{"compound": "WRuB4", "space_group": "#187", "system": "substitutional vanadium impurity at the W site, site fraction 1/4", "method": "DFT-PBEsol", "substitution energy [eV]": 0.03}
{"compound": "Sc6Ru5Fe", "space_group": "#12", "system": "point defect Os_Ru (site 1 of 3), site fraction 1/10", "method": "BEEF-vdW", "remark": "doubtful: it includes the strain energy of another functional's geometry", "substitution energy [eV]": 0.27}
{"compound": "In3Al2PSb4", "space_group": "#8", "system": "point defect Si_In (site 2 of 3), site fraction 1/9", "method": "DFT (r2SCAN)", "remark": "doubtful", "substitution energy [eV]": 1.39}
{"compound": "Ca2Pd3AuSi4", "space_group": "#115", "system": "point defect Cu_Au, site fraction 1/4", "method": "WC", "remark": "doubtful: it includes the strain energy of another functional's geometry", "substitution energy [eV]": 0.29}
{"compound": "In4AlP4Sb", "space_group": "#119", "system": "point defect Ge_P (next to 4 In), site fraction 1/12", "method": "hybrid DFT (HSE06)", "remark": "doubtful: it includes the strain energy of another functional's geometry", "substitution energy [eV]": 1.37}
{"compound": "LaPt6Ge3Si", "space_group": "#187", "system": "point defect Al_Pt (11-fold site), site fraction 1/18", "method": "BEEF-vdW", "substitution energy [eV]": 0.76}
{"compound": "Ag4SSe", "space_group": "P4mm", "system": "Zn substituting for Ag, 1 in 16", "method": "hybrid DFT (HSE06)", "substitution energy [eV]": 0.80}
{"compound": "Y2Pd3AgAl4", "space_group": "#21", "system": "point defect Pt_Pd (4-fold site), site fraction 1/9", "method": "r²SCAN-L", "remark": "doubtful: it includes the strain energy of another functional's geometry", "substitution energy [eV]": -0.58}
{"compound": "Ti3Sn", "space_group": "Pm-3m", "system": "Bi substituting for Sn, 1 in 8", "method": "MACE-MPA-0 (machine-learned potential)", "substitution energy [eV]": 0.78}
{"compound": "Mo4Al3", "space_group": "#139", "system": "point defect Fe_Mo (next to 6 Al and 8 Mo), site fraction 1/20", "method": "DFT-PBEsol", "substitution energy [eV]": 0.36}
{"compound": "Mg2SeI2", "system": "point defect Te_Se in a sheet, site fraction 1/7", "method": "hybrid DFT (HSE06)", "substitution energy [eV]": 0.87}
{"compound": "Ti3SiN2", "space_group": "#194", "system": "point defect Al_Si, site fraction 1/8", "method": "DFT-PBEsol", "substitution energy [eV]": 0.23}
{"compound": "HfZrTa2Te8", "space_group": "P-3m1", "system": "S substituting for Te (site 1 of 4), 1 in 24", "method": "PET-MAD-S 1.6 (machine-learned potential)", "remark": "doubtful: it includes the strain energy of another functional's geometry", "substitution energy [eV]": -1.08}
{"compound": "Mg3Ga2SnO8", "space_group": "#8", "system": "point defect Cu_Mg (site 1 of 3), site fraction 1/6", "method": "DFT-PBEsol", "substitution energy [eV]": 5.10}
{"compound": "Ta5NbAs3P3", "space_group": "#156", "system": "point defect S_P (site 1 of 3), site fraction 1/9", "method": "PET-MAD-S 1.6 (machine-learned potential)", "substitution energy [eV]": 0.34}
{"compound": "Hf2Si", "space_group": "#140", "system": "point defect Ag_Hf, site fraction 1/16", "method": "r²SCAN+SOC", "remark": "doubtful: it includes the strain energy of another functional's geometry", "substitution energy [eV]": 2.67}
{"compound": "RhGaSe3", "system": "point defect Sn_Ga in a sheet, site fraction 1/4", "method": "PET-OMat-S (machine-learned potential)", "substitution energy [eV]": 0.60}
{"compound": "TaNb2CN2", "space_group": "#156", "system": "point defect B_C (site 1 of 2), site fraction 1/8", "method": "SOGGA", "remark": "doubtful: it includes the strain energy of another functional's geometry", "substitution energy [eV]": 0.73}
{"compound": "Br₅RbSn₂", "space_group": "Fmmm", "system": "potassium substitutional on rubidium, 1/4 substitution", "method": "DFT (LDA)", "remark": "doubtful: it includes the strain energy of another functional's geometry", "substitution energy [eV]": 0.14}
{"compound": "La4GeBiTe2", "space_group": "#10", "system": "point defect In_Bi, site fraction 1/4", "method": "DFT-PBEsol", "substitution energy [eV]": 1.83}
{"compound": "RhZnSb", "space_group": "#216", "system": "point defect Bi_Sb, site fraction 1/8", "method": "r²SCAN+rVV10+SOC", "substitution energy [eV]": 0.82}
{"compound": "Hf4CN", "space_group": "I41md", "system": "P substituting for N, 1 in 6", "method": "DFT-PBEsol", "substitution energy [eV]": 2.42}
{"compound": "Ti3Ta2NbRu6", "space_group": "Fmm2", "system": "Hf substituting for Ti (site 3 of 3), 1 in 6", "method": "PET-OMat-S (machine-learned potential)", "substitution energy [eV]": 0.06}
{"compound": "MnCN2", "space_group": "#166", "system": "point defect P_N, site fraction 1/16", "method": "OFR2", "remark": "doubtful: it includes the strain energy of another functional's geometry", "substitution energy [eV]": 2.14}
{"compound": "CrPd3Au2", "space_group": "#10", "system": "point defect Co_Pd (next to 6 Au, 2 Cr and 4 Pd), site fraction 1/12", "method": "DFT (r2SCAN)", "substitution energy [eV]": 0.61}
{"compound": "Sr2LaTaO6", "space_group": "#14", "system": "point defect Ca_La, site fraction 1/4", "method": "DFT-PBEsol", "substitution energy [eV]": 2.91}
{"compound": "Au4InBiSb2", "space_group": "#139", "system": "point defect Pb_Bi, site fraction 1/4", "method": "DFT (r2SCAN)", "substitution energy [eV]": -0.19}
{"compound": "D022 TaPd3", "system": "point defect Pb_Ta, site fraction 1/9", "method": "hybrid DFT (HSE06)", "remark": "doubtful: it includes the strain energy of another functional's geometry", "substitution energy [eV]": 0.97}
{"compound": "LaPt4Zn6", "space_group": "#187", "system": "point defect Ag_Zn (11-fold site), site fraction 1/18", "method": "rev-vdW-DF2", "remark": "doubtful: it includes the strain energy of another functional's geometry", "substitution energy [eV]": 0.92}
{"compound": "Ca3Ru4Ge4", "space_group": "I-43m", "system": "Zn substituting for Ge, 1 in 12", "method": "hybrid DFT (HSE06)", "substitution energy [eV]": 1.79}
{"compound": "Pd2Si", "space_group": "#157", "system": "point defect Ge_Pd (4-fold site), site fraction 1/18", "method": "DFT-PBEsol", "substitution energy [eV]": 2.82}
{"compound": "Ti5MnIr6", "space_group": "Immm", "system": "Pt substituting for Ir (13-fold site), 1 in 12", "method": "DFT (r2SCAN)", "substitution energy [eV]": 0.01}